Calculated properties

gaseous RhO, name: rhodium monoxide | ωB97M-V//ωB97X-D3(BJ) | contribution of rhodium 4d atomic orbitals to the molecular orbital that loses an electron on vertical ionization: 45 % | contribution of rhodium 5s atomic orbitals to the molecular orbital that loses an electron on vertical ionization: 31 % | contribution of oxygen 2p atomic orbitals to the molecular orbital that loses an electron on vertical ionization: 20 % | RMS radius of the orbital vacated by vertical ionization: 1.4 Å
gaseous RhCp(CNMe), name: (cyclopentadienyl)(methyl isocyanide)rhodium | ωB97M-V//ωB97X-D3(BJ) (remark: a ground state's spin is unsure) | contribution of rhodium 4d atomic orbitals to the molecular orbital that loses an electron on vertical ionization: 41 % | contribution of carbon 2p atomic orbitals to the molecular orbital that loses an electron on vertical ionization: 36 % | contribution of rhodium 5s atomic orbitals to the molecular orbital that loses an electron on vertical ionization: 17 % | RMS radius of the orbital vacated by vertical ionization: 1.9 Å